Computed values

When an O atom (bonded to 1 In, 1 Ga and 1 Zn; 2.50 Å from the defect) at interstitial H (charge -1; as H on metal; nearest metals Ga at 1.7 Å, In at 2.3 Å, Ga at 2.5 Å, Ga at 2.6 Å and Zn at 3.1 Å) in a-InGaZnO4 obtained at a quenching rate of 270 K ps⁻¹ is calculated with LAK on r2SCAN geometries (remark: such values missed their lab check; a learned potential made the glass; usually not the lowest form at this charge), the electric quadrupole coupling constant C_Q of the O-17 nucleus is 5.33 MHz.